DFT results

When Cu2Ti (space group P6/mmm, no. 191) is calculated with optB88-vdW, the density of states within about 0.2 eV of the Fermi energy is 0.760 states/eV per atom and the average vF is 3.879 10⁵ m/s.
When MnV2 (space group I4/mmm, no. 139) (-0.5% equibiaxial strain in (110)) is calculated with optB88-vdW, the density of states within about 0.2 eV of the Fermi energy is 0.507 states/eV per atom, the average vF is 5.144 10⁵ m/s, the E_strained − E_unstrained is 0.688 meV per atom and the mean in-plane stress (negative in compression) is -1.792 GPa.